Calculated properties

Calculations on Si2CGe [R3m] with RPBE+D3 yield an E$_{form}$ of 0.4 eV per atom.

With MACE-MPA-0 (machine-learned potential), we obtain for Pt$_2$TiZn [Fm-3m] an E$_{form}$ of -0.7 eV per atom.

With DFT (LDA), we obtain for C$_3$NbTa$_2$ [I4/mmm] (remark: doubtful: it includes the strain energy of another functional's geometry) an E$_{form}$ of -0.7 eV per atom.

With DFT (LDA), we obtain for Ga$_2$SeTe$_2$ [R3m] (remark: doubtful: it includes the strain energy of another functional's geometry) an E$_{form}$ of -0.2 eV per atom.

Calculations on AlLiO$_6$Zr$_2$ [Pmm2] with LAK (remark: doubtful: it includes the strain energy of another functional's geometry) yield an E$_{form}$ of -3.1 eV per atom.

With SevenNet-l3i5 (machine-learned potential), we obtain for γ′-Fe$_3$NNi an E$_{form}$ of -0.1 eV per atom.

With PET-MAD-S 1.6 (machine-learned potential), we obtain for KCu3S2 [C2/m] an E$_{form}$ of -0.6 eV per atom.

Calculations on KScSn2O6 [P4/mmm] with DFT (LDA) (remark: doubtful: it includes the strain energy of another functional's geometry) yield an E$_{form}$ of -2.2 eV per atom.

Calculations on Rh$_5$Y [P6/mmm] with DFT (LDA) (remark: doubtful: it includes the strain energy of another functional's geometry) yield an E$_{form}$ of -0.3 eV per atom.

Calculations on Au$_2$O$_4$Sr [I4$_1$/a] with DFT (r2SCAN) (remark: doubtful) yield an E$_{form}$ of -1.3 eV per atom.

Calculations on AuReO4 [I41/a] with RPBE (remark: doubtful: it includes the strain energy of another functional's geometry) yield an E$_{form}$ of -0.9 eV per atom.

Calculations on GaInS$_3$ [R32] with AM05 (remark: doubtful: it includes the strain energy of another functional's geometry) yield an E$_{form}$ of -0.5 eV per atom.